Computed values

We ran unimolecular rate theory on CCSD(T)//PBE0-D3(BJ) on gaseous RhH(PF3)4 (10 Pa in 100 Pa of N2) (remark: the same calculation in ωB97M-V missed its lab check on main-group rates) and found that its lg(k_upper / s⁻¹) at 100 °C, one-step unimolecular decomposition, sum over channels is 1.6 and its lower bound on decomposition temperature T_dec, defined by a total one-step unimolecular rate of 0.01 s⁻¹ is 40 °C.